DFT results

diffusion of the interstitial C along the Σ3 (111)[1-10] symmetric tilt grain boundary in CsCl-type RhAl | r²SCAN (remark: not checked against measurements) | segregation energy from the same defect in bulk RhAl (negative if bound): -2.16 eV